Simulation summary

## LaNbO4 (lanthanum niobate) (I41/a, tetragonal), (001) in-plane biaxial strain of +1%
r2SCAN results
strain energy E_s: 2.169 meV atom⁻¹
average in-plane normal stress (+ tensile, − compressive): 2.411 GPa

## Cs2PbSnI6 (Pmc21, orthorhombic), (001) in-plane biaxial strain of +1.5%
PET-OMAD-S+D3(BJ) (machine-learned potential) results
strain energy E_s: 1.227 meV atom⁻¹
average in-plane normal stress (+ tensile, − compressive): 0.329 GPa

## GeSiO2S2 (C2, monoclinic), +2.25% shear, axes [010] and [100]
SevenNet-l3i5 (machine-learned potential) results
strain energy E_s: 1.084 meV atom⁻¹
shear stress: 0.785 GPa

## Ga3AlAs4 (Amm2), +2.25% shear strain between [100] and [010]
MACE-MPA-0 (machine-learned potential) results
strain energy E_s: 0.763 meV atom⁻¹
shear stress: 0.459 GPa

## Sc2InAlN4 (P2/m), +2.25% uniaxial strain along [001]
PBE results
strain energy E_s: 5.526 meV atom⁻¹
uniaxial tensile stress (negative in compression): 6.989 GPa

## Cu2ZnSnS4 (CZTS) (I-4, tetragonal), (001) in-plane biaxial strain of -2.4%
PET-OMat-S (machine-learned potential) results
strain energy E_s: 5.835 meV atom⁻¹
average in-plane normal stress (+ tensile, − compressive): -1.941 GPa

## Cd2SSe (Pm, monoclinic), -1% uniaxial strain parallel to [100]
PET-MAD-S 1.6 (machine-learned potential) results
strain energy E_s: 0.383 meV atom⁻¹
uniaxial tensile stress (negative in compression): -0.450 GPa

## Ga3Al2AsSb4 (Imm2), +6.75% shear strain between [100] and [001]
PET-OMat-S (machine-learned potential) results
strain energy E_s: 15.41 meV atom⁻¹
shear stress: 2.493 GPa

## NbW2Si6 (C222, orthorhombic), +2% uniaxial strain parallel to [100]
PET-OMAD-S (machine-learned potential) results
strain energy E_s: 5.148 meV atom⁻¹
uniaxial tensile stress (negative in compression): 5.933 GPa

## HfZr2NbO8 (Pmm2, orthorhombic), (001) in-plane biaxial strain of +2%
PBEsol results
strain energy E_s: 15.07 meV atom⁻¹
average in-plane normal stress (+ tensile, − compressive): 11.19 GPa

## InGaBi2 (R3m, rhombohedral), (0001) in-plane biaxial strain of +1.6%, no out-of-plane cell relaxation
PET-MAD-S 1.6 (machine-learned potential) results
strain energy E_s: 4.884 meV atom⁻¹
average in-plane normal stress (+ tensile, − compressive): 1.339 GPa

## Mn2CuCoGe2 (P-6m2, hexagonal), uniaxial ε_[1-100] = +1.6%, ε_⊥ = 0
MACE-MPA-0 (machine-learned potential) results
strain energy E_s: 2.383 meV atom⁻¹
uniaxial tensile stress (negative in compression): 3.528 GPa

## In2GaAlSb4 (Pm, monoclinic), (100) in-plane biaxial strain of -0.8%
PET-OMAD-S (machine-learned potential) results
strain energy E_s: 0.803 meV atom⁻¹
average in-plane normal stress (+ tensile, − compressive): -0.503 GPa

## CdMnCl4, 2D form, uniaxial strain of -1% in the sheet plane, transverse to the shortest primitive vector
PET-OMat-S (machine-learned potential) results
strain energy E_s: 0.357 meV atom⁻¹
uniaxial stress (tension positive): -0.272 N/m

## Ga2PAs (Cm, monoclinic), (100) in-plane biaxial strain of -2%
MACE-MPA-0 (machine-learned potential) results
strain energy E_s: 8.612 meV atom⁻¹
average in-plane normal stress (+ tensile, − compressive): -3.143 GPa

## rutile (titanium dioxide), +0.75% uniaxial strain parallel to [001]
r2SCAN results
remark: doubtful: it includes the strain energy of another functional's geometry
strain energy E_s: -0.208 meV atom⁻¹

## TaNbCN (Cm, monoclinic), uniaxial ε_[010] = -3.6%, ε_⊥ = 0
MACE-MPA-0 (machine-learned potential) results
strain energy E_s: 28.02 meV atom⁻¹
uniaxial tensile stress (negative in compression): -23.38 GPa

## NaSb (P21/c, monoclinic), uniaxial ε_[100] = +3%, ε_⊥ = 0
PET-OMat-S (machine-learned potential) results
strain energy E_s: 2.215 meV atom⁻¹
uniaxial tensile stress (negative in compression): 0.724 GPa

## Ga3AlP3Sb (P3m1, trigonal), (10-10) in-plane biaxial strain of +1.5%
PET-OMAD-S+D3(BJ) (machine-learned potential) results
strain energy E_s: 4.163 meV atom⁻¹
average in-plane normal stress (+ tensile, − compressive): 2.049 GPa

## BaSrHf2O6 (P4/mmm, tetragonal), +4.5% shear, axes [110] and [001]
PBE results
strain energy E_s: 7.803 meV atom⁻¹
shear stress: 3.846 GPa

## Al2AsSb (R3m, rhombohedral), uniaxial ε_[11-20] = +2%, ε_⊥ = 0
optB88-vdW results
strain energy E_s: 3.447 meV atom⁻¹
uniaxial tensile stress (negative in compression): 2.014 GPa

## Ge2Si3 (C2/m, monoclinic), (001) in-plane biaxial strain of -2.4%
GFN1-xTB (tight binding) results
strain energy E_s: 11.06 meV atom⁻¹
average in-plane normal stress (+ tensile, − compressive): -3.272 GPa

## NaAlTe2 (I4/mcm, tetragonal), uniaxial ε_[100] = +4.5%, ε_⊥ = 0
PET-OMAD-S (machine-learned potential) results
strain energy E_s: 4.881 meV atom⁻¹
uniaxial tensile stress (negative in compression): 1.094 GPa

## BiNbBr8 (C2/m, monoclinic), (001) in-plane biaxial strain of +0.75%
PBE+D3(BJ) results
strain energy E_s: 0.274 meV atom⁻¹
average in-plane normal stress (+ tensile, − compressive): 0.229 GPa

## Ti7CN6 (R-3m, rhombohedral), +1.2% uniaxial strain parallel to [0001]
PET-OMat-S (machine-learned potential) results
strain energy E_s: 1.590 meV atom⁻¹
uniaxial tensile stress (negative in compression): 4.429 GPa

## NaFeMnO4 (Imma, orthorhombic), uniaxial ε_[001] = +1.5%, ε_⊥ = 0
PET-OMat-S (machine-learned potential) results
strain energy E_s: 1.301 meV atom⁻¹
uniaxial tensile stress (negative in compression): 2.395 GPa

## zinc-blende CdTe (F-43m), +2% biaxial strain in the (111) plane
bond-order (force field) results
strain energy E_s: 5.781 meV atom⁻¹
average in-plane normal stress (+ tensile, − compressive): 1.339 GPa

## VNbO4 (I-4m2, tetragonal), (100) in-plane biaxial strain of +1%
MACE-MPA-0 (machine-learned potential) results
strain energy E_s: 1.532 meV atom⁻¹
average in-plane normal stress (+ tensile, − compressive): 1.900 GPa

## MgZnO2 (Pmn21), -1% uniaxial strain along [010]
revPBE+D3 results
strain energy E_s: 0.378 meV atom⁻¹
uniaxial tensile stress (negative in compression): -0.852 GPa

## CoAgCu2 (C2/m, monoclinic), (001) in-plane biaxial strain of +2%
MACE-MPA-0 (machine-learned potential) results
strain energy E_s: 5.231 meV atom⁻¹
average in-plane normal stress (+ tensile, − compressive): 2.986 GPa

## GeScBiTe4 (I-4m2, tetragonal), +1% uniaxial strain parallel to [001]
r2SCAN results
strain energy E_s: 1.046 meV atom⁻¹
uniaxial tensile stress (negative in compression): 1.013 GPa

## T′-phase lanthanum cuprate, +1.5% shear, axes [100] and [001]
MACE-MPA-0 (machine-learned potential) results
strain energy E_s: 0.366 meV atom⁻¹
shear stress: 0.533 GPa